{"compound": "clean NiSi(010) with adsorbed NF₃, face indexed in Pnma with b the shortest axis", "system": "associative (non-dissociative) adsorption at 0.89 nm⁻²", "method": "r²SCAN+rVV10", "remark": "the thin slab distorts; the surface is metastable, as it has a lower form; at best metastable, as a reacted form is lower in r2SCAN+rVV10", "q_ads (Bader, net) [e]": -0.10, "work function shift upon adsorption [eV]": -0.21}
{"compound": "intermediate in the gas-phase formation of MoH(O)₂F and AlH₂F from MoO₂F₂ and AlH₃ via ligand exchange", "system": "spin singlet, original and newly formed bonds coexisting", "method": "ωB97M-V//ωB97X-D3(BJ)", "remark": "not checked against measurements", "ΔH_298 with respect to the isolated reactants [kJ/mol]": -125.6}
{"compound": "a Si dangling bond (backed by two Si and one O) near the interface of SiO2 on Si(001)", "system": "1.2 Å into the Si from interface 1, total charge 0, reaction: Si• + HF → Si-F + H", "method": "r²SCAN+rVV10", "remark": "one path at one site in one model; the released atom ends up bonded, not free; more than one step, with one saddle converged; not checked against measurements", "forward reaction barrier [eV]": 0.86, "reverse energy barrier [eV]": 1.90}
{"compound": "Σ29 (423)[11-2] symmetric tilt grain boundary in fcc Au", "method": "PBEsol + SOC + Landauer transport", "remark": "the same calculation in r2SCAN missed its lab check", "resistance-area product [fΩ m²]": 0.363, "mean electron reflection probability [%]": 23.8, "conductance per area from the Landauer formula [×10¹⁵ S/m²]": 0.6558}